Simulation summary

formula & symmetry & functional & result \\
\hline
Pb4STeSe2 & P21/m & PET-OMAD-S (machine-learned potential) & G_Hill 22.40 GPa; modulus of elasticity (Hill average) 58.00 GPa; highest Γ-point phonon frequency of the simulation cell 184.3 cm^-1; mixing energy relative to Pb4SSe3 and Pb4STe3 in the R-3m structure 5.157 meV/atom; Poisson's ratio (Hill) 0.294; longitudinal sound velocity vl (polycrystalline) 3.057 km s⁻¹ \\
LaPd6Te2 & I4mm & PET-MAD-S 1.6 (machine-learned potential) & G_Hill 20.53 GPa; modulus of elasticity (Hill average) 57.06 GPa; single-crystal elastic constant C11 111.3 GPa; single-crystal elastic constant C12 63.76 GPa; single-crystal elastic constant C13 75.76 GPa; single-crystal elastic constant C33 125.6 GPa \\
Y2Ag2S2TeSe & P1 & MACE-MPA-0+D3(BJ) (machine-learned potential) & G_Hill 26.60 GPa; modulus of elasticity (Hill average) 69.50 GPa; highest Γ-point phonon frequency of the simulation cell 266.2 cm^-1; mixing energy relative to YAgSSe and YAgSTe in the P21 structure 5.985 meV/atom; Poisson's ratio (Hill) 0.307; longitudinal sound velocity vl (polycrystalline) 4.029 km s⁻¹ \\
NaLiMg4In2Se8 & Pm & PET-OMAD-S (machine-learned potential) & G_Hill 11.25 GPa; modulus of elasticity (Hill average) 30.71 GPa; highest Γ-point phonon frequency of the simulation cell 354.8 cm^-1; Poisson's ratio (Hill) 0.365; longitudinal sound velocity vl (polycrystalline) 3.736 km s⁻¹; vt (polycrystal) 1.722 km s⁻¹ \\